InPtBiO₆ in P4₂nm, #102 by r2SCAN => mean Bader charge on bismuth atoms 2.56 e, mean Bader charge on platinum atoms 1.76 e, mean Bader charge on indium atoms 2.04 e, mean Bader charge on oxygen atoms -1.06 e